When monoclinic HI₂ (C2/m, monoclinic) is calculated with r2SCAN+rVV10, the density of states at the Fermi level is 0.17 per eV per atom. We ran r2SCAN+rVV10 on tetragonal Y₈InS₄ (I4/m, tetragonal) and found that its density of states at the Fermi level is 0.46 per eV per atom.